Simulation summary

* FeAs$_{4}$ (C2/c, No. 15): r2SCAN electron effective mass 0.66 m₀
* SrCuIn2 (Cmcm): r2SCAN Im ε$_{inter}$ at ħω = 0.5 eV 45, Im ε$_{inter}$ at ħω = 0.75 eV 33, Im ε$_{inter}$ at ħω = 1 eV 26, Im ε$_{inter}$ at ħω = 1.25 eV 23, Im ε$_{inter}$ at ħω = 1.5 eV 20, Im ε$_{inter}$ at ħω = 2 eV 20
* LaV$_{3}$O$_{9}$ (P2$_{1}$/m, No. 11): r2SCAN shifted to the HSE06 gap static refractive index n(0) 2.12, ε$_{∞}$ 4.49, refractive index n (λ = 589 nm) 2.19, optical birefringence (λ → ∞) 0.131, birefringence at a wavelength of 589 nm 0.147, Abbe's number 23
* HfRu$_{2}$IrB (P4/mmm, No. 123): r2SCAN number of 2p electrons per boron atom in filled states 2.5, centre of gravity of the occupied B 2p states with respect to the Fermi energy -5.14 eV
* Ba6PtIn2 (P21/c): r2SCAN number of 5p electrons per barium atom in filled states 6.0, centre of gravity of the occupied Ba 5p states with respect to the Fermi energy -14.42 eV, number of 5d electrons per platinum atom in filled states 9.5, centre of gravity of the occupied Pt 5d states with respect to the Fermi energy -3.22 eV, number of 5s electrons per indium atom in filled states 1.7, centre of gravity of the occupied In 5s states with respect to the Fermi energy -4.89 eV
* CuAmOTe (P4/nmm, No. 129): r2SCAN heat of formation -1.7 eV atom⁻¹
* SrCoCl4 (I41/a): r2SCAN+U+rVV10 m$_{h}$ (∥ ab) 10 m₀
* Li3Mg5PbBi3 (R3m): r2SCAN+rVV10 shifted to the HSE06 gap refractive index perpendicular to the c axis at 589 nm 4.43, refractive index at 589 nm for light polarized along c 4.40
* Hf$_{2}$V$_{3}$Ir (R-3m, No. 166): r2SCAN (remark: metallic, and in good metals electrons carry most of the heat) electronic heat conductivity λ$_{e}$ at 300 K by the Wiedemann–Franz–Lorenz law 40 W m-1 K-1, bulk-to-shear modulus ratio 2.30, longitudinal wave velocity 5.10 km s⁻¹, transverse speed of sound 2.67 km s⁻¹, average sound velocity 2.99 km s⁻¹, θ$_{D}$ 352 K, theoretical minimum κ$_{L}$ 0.91 W m-1 K-1
* Ba$_{3}$Ti$_{2}$NbO$_{9}$ (P-3m1, No. 164): r2SCAN+U ω$_{p}$ 1.99 eV, root mean square (RMS) electron velocity on the Fermi surface 3.54 ×10⁵ m/s, product of resistivity and mean free path 44.6 ×10⁻¹⁶ Ω m², ħω_p,min 0.80 eV, largest intraband plasma frequency 2.37 eV, best-axis ρλ 31.5 ×10⁻¹⁶ Ω m²
* Ni5ZnTe (P4/mmm): r2SCAN number of 3d electrons per nickel atom in filled states 9.0, centre of gravity of the occupied Ni 3d states with respect to the Fermi energy -1.77 eV, number of 3d electrons per zinc atom in filled states 10, centre of gravity of the occupied Zn 3d states with respect to the Fermi energy -7.14 eV, number of 5s electrons per tellurium atom in filled states 1.7, centre of gravity of the occupied Te 5s states with respect to the Fermi energy -13.12 eV
* Ba3MoO6 (R-3): r2SCAN conduction-band density-of-states effective mass 3.1 m₀, effective density of states in the conduction band at 300 K 1.3e+20 cm^-3, CB1–CB2 separation 0.11 eV, hole effective mass 8.4 m₀, hole density-of-states effective mass 15 m₀, VB effective density of states at 300 K 1.5e+21 cm^-3